[r²SCAN] monoclinic ZrO2, Ge at the Zr position complexed with a vacant O site, net charge 0, at the O lattice position having 3 Zr atoms 2.05 to 2.16 Å away (remark: such values missed their lab check, which had only other elements): initial-state ΔBE(Zr 3d) vs. defect-free crystal (single atom at r = 2.6 Å from defect center) = 0.06 eV, initial-state ΔBE(Zr 3d) vs. defect-free crystal (single atom at r = 3.1 Å from defect center) = 0.27 eV, initial-state ΔBE(Zr 3d) vs. defect-free crystal (single atom at r = 3.9 Å from defect center) = -0.04 eV, initial-state ΔBE(Zr 3d) vs. defect-free crystal (single atom at r = 4.3 Å from defect center) = -0.26 eV